{"compound": "Ba2ZnSb2(010)/Hf2N2S(01-11), lattice match 2", "method": "r2SCAN+rVV10 with HSE06 band edges", "valence band offset of Ba2ZnSb2 with respect to Hf2N2S [eV]": 1.57, "conduction band offset of Ba2ZnSb2 with respect to Hf2N2S [eV]": 0.433}
{"compound": "CoSi2(111) on Bi2Te2Se(0001)", "method": "r2SCAN+rVV10", "remark": "this method failed a lab check: work of separation", "work of interfacial separation [J/m^2]": 0.473}
{"compound": "CdF2(111)/Ar(111)", "method": "r2SCAN+rVV10 with HSE06 band edges", "valence band offset of CdF2 with respect to Ar [eV]": 1.23, "conduction band offset of CdF2 with respect to Ar [eV]": -3.95}
{"compound": "NdGa2(10-11) on Ti2AlN(0001)", "method": "r2SCAN+rVV10", "work of interfacial separation [J/m^2]": 3.16, "minimum distance across the interface d_min [Å]": 2.55, "contact potential difference (CPD) [eV]": -0.973}